Simulation summary

Al13AsP10S3 in P3 / r2SCAN+rVV10 / calculated bandgap: 2.40 eV
orthorhombic La3GaN in Cmcm, #63 / r2SCAN / crystal density: 6.41 g/cm^3 / energy of cohesion: 4.78 eV per atom / density of states at the Fermi level: 0.684 per eV per atom
triclinic ordered NbSe0.5S2.5 in P-1, #2 / HSE06 / calculated smallest direct band-gap energy E_g,dir: 1.37 eV / calculated energy gap including spin-orbit interaction: 1.07 eV
RhTe2 in Pa-3 / r2SCAN / net spin moment: 0.00 μ_B/atom
cubic ErPdAs in F-43m, #216 / r2SCAN / mean atomic volume: 20.7 Å^3/atom
monoclinic Y4Bi2O11 in C2, #5 / r2SCAN / ΔE_f: -2.67 eV per atom
rhombohedral Sr2IrSi in R3m, #160 / r2SCAN+rVV10 / mean formation energy of a set of vacancies: 1.42 eV
rhombohedral LiDyO2 (10-14) surface in R-3m, #166, against: CdTe / band alignment (HSE06, as a correction to r2SCAN+rVV10) (remark: the crystal distorts in a learned potential; 4f levels left out) / electron injection barrier from CdTe at the most stable face (HSE06): 4.39 eV / hole barrier height Φ_h from CdTe (HSE06, most stable facet): -0.06 eV / HSE06 limiting barrier height for carriers from CdTe: -0.06 eV